{"formula": "amorphous SiO2 with 4.1 OH per nm²", "case": "reaction O-H* + SiH2I2 → O-SiHI2* + H2 (first ligand exchange), 1.45 nm² cell", "xc": "transition-state theory on HSE06-D3(BJ)//r²SCAN+rVV10 with a CCSD(T) cluster correction", "remark": "r2SCAN+rVV10 missed its lab check on barriers; a lower path may exist; one patch of a glass that a learned potential made", "log10 of the rate of crossing the barrier in s⁻¹ (from the gas at 1 Torr, per free site, 100 °C)": -9.9, "log10 of the rate of crossing the barrier in s⁻¹ (from the gas at 1 Torr, per free site, 200 °C)": -7.9, "log10 of the rate of crossing the barrier in s⁻¹ (from the gas at 1 Torr, per free site, 300 °C)": -6.6, "log10 of the rate of crossing the barrier in s⁻¹ (from the gas at 1 Torr, per free site, 400 °C)": -5.7, "log10 of the rate constant of crossing the barrier in s⁻¹ (from the adsorbed state, 100 °C)": -9.3, "log10 of the rate constant of crossing the barrier in s⁻¹ (from the adsorbed state, 200 °C)": -5.0}